Formula; Case; Theory; Remark; Area-specific resistance [fΩ m²]; Mean electron reflection probability [%]; Landauer conductance per unit area [×10¹⁵ S/m²]
the fcc Cu(111) / 4 atomic planes of W2N (fcc metal with ordered N in half of its octahedral holes)(001) / fcc Cu(111) junction; listed from the bottom up, matched at 10:3:10 surface cells, strained by up to 1.4%, each crystal's close-packed rows turned from the last one's by 14° then 14°, the two leads twinned; LAK + Landauer transport; "the same calculation in r2SCAN missed its lab check on sharp joins of pure metals; an idealized interface"; 2.14; 70.5; 0.3290
Σ21 (111) twist grain boundary in fcc Ir; -; LAK + Landauer transport; the same calculation in r2SCAN missed its lab check; 0.463; 46.2; 0.9984